Calculated properties

1. monoclinic Sc4H11F (Cm, monoclinic): DFT-r2SCAN mass per unit volume 2.821 g/cm^3, nearest-neighbor distance averaged over all atoms 1.972 Å, unit-cell edge length a 13.90 Å, unit-cell parameter b 3.322 Å, cell length c 5.913 Å, lattice parameter β (conventional cell) 115.1 degrees
2. trigonal Hf9Cd3CN2 (P-3m1, trigonal): DFT-r2SCAN mass per unit volume 12.43 g/cm^3, nearest-neighbor distance averaged over all atoms 2.410 Å, unit-cell edge length a 6.301 Å, cell length c 7.707 Å, average nearest-neighbor distance at the 2-coordinate Hf site 2.227 Å
3. Al2Ga2NAs3 (P3m1): DFT-r2SCAN mass per unit volume 4.532 g/cm^3, nearest-neighbor distance averaged over all atoms 2.247 Å, unit-cell edge length a 3.828 Å, cell length c 12.48 Å, average distance from the Al site to the atoms in its nearest-neighbour shell 2.296 Å
4. tetragonal LaMnC2 (P4_1, tetragonal): DFT-r2SCAN mass per unit volume 6.242 g/cm^3, nearest-neighbor distance averaged over all atoms 1.890 Å, unit-cell edge length a 3.942 Å, cell length c 14.92 Å, average nearest-neighbor distance at the 4-coordinate Mn site 2.050 Å
5. spinel NiCo2S4, -3% biaxial strain in the (001) plane: DFT-r2SCAN mass per unit volume 5.222 g/cm^3, nearest-neighbor distance averaged over all atoms 2.154 Å, d_min(Ni–first shell) 2.132 Å, longest Ni–neighbour distance in the first coordination sphere 2.132 Å, ε_⊥ (normal to the (001) plane) 2.685 %
6. trigonal Pb5MgSeTe5 (P3m1, trigonal): DFT-HSE06 mass per unit volume 7.648 g/cm^3, nearest-neighbor distance averaged over all atoms 3.140 Å, unit-cell edge length a 4.485 Å, cell length c 22.15 Å, average nearest-neighbor distance at the 6-coordinate Mg site 2.981 Å
7. TeO2H2 (P4/mmm): r²SCAN+D3(BJ) mass per unit volume 2.511 g/cm^3, nearest-neighbor distance averaged over all atoms 1.493 Å, unit-cell edge length a 3.983 Å, average distance from the H site to the atoms in its nearest-neighbour shell 0.746 Å
8. rhombohedral SrPdBr6 (R-3, rhombohedral): DFT-HSE06 mass per unit volume 4.470 g/cm^3, nearest-neighbor distance averaged over all atoms 2.555 Å, unit-cell edge length a 6.778 Å, cell length c 18.87 Å, average distance from the Br site to the atoms in its nearest-neighbour shell 2.472 Å
9. rhombohedral MgHg6Te7 (R3m, rhombohedral): DFT-r2SCAN mass per unit volume 7.123 g/cm^3, nearest-neighbor distance averaged over all atoms 2.837 Å, unit-cell edge length a 4.647 Å, cell length c 79.33 Å, average nearest-neighbor distance at the 4-coordinate Hg site 2.847 Å
10. monoclinic Cr2W5 (C2/m, monoclinic): DFT-r2SCAN mass per unit volume 16.48 g/cm^3, nearest-neighbor distance averaged over all atoms 2.648 Å, unit-cell edge length a 9.747 Å, unit-cell parameter b 3.093 Å, cell length c 6.915 Å, lattice parameter β (conventional cell) 98.38 degrees
11. Au2Mg3 (R-3m): DFT-r2SCAN mass per unit volume 7.792 g/cm^3, nearest-neighbor distance averaged over all atoms 2.765 Å, unit-cell edge length a 3.270 Å, cell length c 32.22 Å, average nearest-neighbor distance at the 12-coordinate Mg site 3.098 Å
12. monoclinic HfGa2F8 (C2/m, monoclinic): DFT-HSE06 mass per unit volume 4.929 g/cm^3, nearest-neighbor distance averaged over all atoms 1.950 Å, unit-cell edge length a 8.618 Å, unit-cell parameter b 7.126 Å, cell length c 5.164 Å, lattice parameter β (conventional cell) 93.25 degrees